trigonal Mg$_{2}$TlCs$_{3}$Cl$_{9}$ [P-3m1]
functional: r²SCAN+rVV10
shortest Mg–Cl bond length: 2.50 Å
shortest Tl–Cl bond length: 2.76 Å
shortest Cs–Cl bond length: 3.65 Å